Crystal & Space group & Method & Result \\
\hline
HfTe & P4/nmm & r2SCAN+rVV10 & spin polarisation of the current, negative for the minority spin 0.00 %; root-mean-square Fermi velocity 3.53 10⁵ m/s; lowest plasma frequency of any direction 2.15 eV; resistivity times mean free path 27.2 10⁻¹⁶ Ω m²; resistivity times mean free path, along the best axis 23.1 10⁻¹⁶ Ω m²; resistivity times mean free path, along the worst axis 41.9 10⁻¹⁶ Ω m² \\
MgTi₃ & P6₃/mmc & r2SCAN & spin polarisation of the current, negative for the minority spin 0.00 %; lowest plasma frequency of any direction 1.45 eV; highest plasma frequency of any direction 2.55 eV; resistivity times mean free path 43.3 10⁻¹⁶ Ω m²; resistivity times mean free path, along the best axis 26.3 10⁻¹⁶ Ω m²; resistivity times mean free path, along the worst axis 64.0 10⁻¹⁶ Ω m² \\
Sr2Rh3Ga & R-3m & r2SCAN & spin polarisation of the current, negative for the minority spin 0.00 %; lowest plasma frequency of any direction 3.68 eV; highest plasma frequency of any direction 4.04 eV; resistivity times mean free path 18.2 10⁻¹⁶ Ω m²; resistivity times mean free path, along the best axis 17.7 10⁻¹⁶ Ω m²; resistivity times mean free path, along the worst axis 18.5 10⁻¹⁶ Ω m² \\
CaRhIn4 & Pmma & r2SCAN & spin polarisation of the current, negative for the minority spin 0.00 %; lowest plasma frequency of any direction 3.06 eV; highest plasma frequency of any direction 4.44 eV; resistivity times mean free path 29.5 10⁻¹⁶ Ω m²; resistivity times mean free path, along the best axis 20.2 10⁻¹⁶ Ω m²; resistivity times mean free path, along the worst axis 41.5 10⁻¹⁶ Ω m² \\
Sr₂TaNb₄O₉ & P4/mmm & r2SCAN & spin polarisation of the current, negative for the minority spin 0.00 %; lowest plasma frequency of any direction 0.91 eV; highest plasma frequency of any direction 3.66 eV; resistivity times mean free path 31.4 10⁻¹⁶ Ω m²; resistivity times mean free path, along the best axis 21.7 10⁻¹⁶ Ω m²; resistivity times mean free path, along the worst axis 287.7 10⁻¹⁶ Ω m² \\
Sb₂Br₉ & P3̄m1 & r2SCAN+rVV10 & spin polarisation of the current, negative for the minority spin 0.00 %; root-mean-square Fermi velocity 4.23 10⁵ m/s; lowest plasma frequency of any direction 0.75 eV; resistivity times mean free path 90.9 10⁻¹⁶ Ω m²; resistivity times mean free path, along the best axis 66.2 10⁻¹⁶ Ω m²; resistivity times mean free path, along the worst axis 359.1 10⁻¹⁶ Ω m² \\
Tl₂Sb₃Te₆ & R3̄m & r2SCAN+rVV10 & spin polarisation of the current, negative for the minority spin 0.00 %; root-mean-square Fermi velocity 3.56 10⁵ m/s; lowest plasma frequency of any direction 2.02 eV; resistivity times mean free path 36.4 10⁻¹⁶ Ω m²; resistivity times mean free path, along the best axis 32.9 10⁻¹⁶ Ω m²; resistivity times mean free path, along the worst axis 46.5 10⁻¹⁶ Ω m² \\
CaAg₂Ge₂ & I4/mmm & r2SCAN & spin polarisation of the current, negative for the minority spin 0.00 %; lowest plasma frequency of any direction 4.97 eV; highest plasma frequency of any direction 6.28 eV; resistivity times mean free path 15.7 10⁻¹⁶ Ω m²; resistivity times mean free path, along the best axis 12.0 10⁻¹⁶ Ω m²; resistivity times mean free path, along the worst axis 18.6 10⁻¹⁶ Ω m² \\